PBE+D3 predicts that the (001) surface of GaAlS3 in C2/m (13.5 Å film) has an electron affinity χ of 4.89 eV. HSE06 hybrid DFT gives an atomically thin sheet of rhombohedral bismuth triiodide in #148 (layer number N = 1) an electron affinity χ of 3.78 eV. PBE+D3(BJ) predicts that an atomically thin sheet of Bi2Sb2SeTe5 in #6 (2 ML) (remark: doubtful) has an electron affinity χ of 4.28 eV. r2SCAN meta-GGA gives an atomically thin sheet of Si5GeP6 (remark: doubtful: the result may have an error that comes from the set-up or the analysis) an electron affinity χ of 3.94 eV. r2SCAN meta-GGA gives ZB gallium arsenide(110) surface (8.1 Å thick layer) an electron affinity χ of 3.88 eV. Experimentally, it has an electron affinity of 4.07 eV (single crystal, (110) face, photoelectric threshold minus gap). PBE+D3(BJ) predicts that an atomically thin sheet of Bi3SbSe3Te3 in #6 (2 ML) (remark: doubtful) has an electron affinity χ of 4.95 eV. DFT (PBEsol) predicts that an atomically thin sheet of zirconium nitride chloride (ZrNCl) has an electron affinity χ of 4.73 eV. MS2 gives zinc-blende aluminum arsenide(110) surface (6.0 Å thick layer) an electron affinity χ of 5.09 eV. As measured, AlAs (zincblende, F-43m) has an electron affinity of 3.51 eV (298 K).